Calculated properties

- PdNiBaP4 (space group I-4m2, no. 119): OFR2 (remark: doubtful: it includes the strain energy of another functional's geometry) ΔE_mix vs. I4/mmm BaPd2P4 and I4/mmm BaNi2P4 14.73 meV/atom